Formula  Case  Method  Remark  Mean bond distance of the stretching bonds [Å]  Cartesian interatomic force constant along the bond [eV/Å²]
a-SiO2 terminated by OH at an areal density of 4.1 nm⁻²  band of the O-H stretch of OH bonded to Hf (the lower in wavenumber of 2 such; one mode per cell) at the reacting site after the step O-H* + O-Hf(OH)3* → (O)2Hf(OH)2* + H2O (earlier: HfCl4 binds at O-H and loses Cl as HCl, then H2O replaces the grafted group's Cl with OH, releasing HCl (three times)), 1.5 nm² cell  r²SCAN+rVV10  one small patch, and a learned potential made the glass; the product may have lower forms  0.961  50.6